Simulation summary

rhombohedral magnesium gallium oxide (R$\bar{3}$) by HSE06 hybrid DFT → calculated min. direct gap 4.63 eV, calculated fundamental gap including spin–orbit effects 4.63 eV, mass per unit volume 4.09 g/cm^3, E$_{hull}$ (compound itself excluded from the hull) 23 meV atom⁻¹; vs experimental value: MgGa2O4 (spinel, Fd-3m): density = 5.317 g/cm³ (single crystal, X-ray density)
orthorhombic La$_3$O$_7$Pa (Cmcm) by HSE06 hybrid DFT → calculated min. direct gap 4.73 eV
orthorhombic Al$_2$GaP$_3$ (Cmc2$_1$) by HSE06 hybrid DFT → calculated min. direct gap 2.87 eV, calculated fundamental gap including spin–orbit effects 2.42 eV
rhombohedral LiMgNaSe$_4$Sn$_2$ (R3m) by HSE06 hybrid DFT → calculated min. direct gap 1.36 eV
tetragonal Mg$_2$P$_2$SnTe (I$\bar{4}$m2) by HSE06 hybrid DFT → calculated min. direct gap 1.51 eV, calculated fundamental gap including spin–orbit effects 1.33 eV
orthorhombic gadolinium tungstate (Pbcn) by HSE06 hybrid DFT → calculated min. direct gap 6.24 eV
monoclinic AgGaLi$_2$S$_5$Si (P2$_1$) by HSE06 hybrid DFT → calculated min. direct gap 3.62 eV, mass per unit volume 3.11 g/cm^3, E$_{hull}$ (compound itself excluded from the hull) -6 meV atom⁻¹
PtSc6Cl10 (P-1) by HSEsol → calculated min. direct gap 1.42 eV, calculated fundamental gap including spin–orbit effects 1.22 eV, mass per unit volume 3.39 g/cm^3, E$_{hull}$ (compound itself excluded from the hull) 18 meV atom⁻¹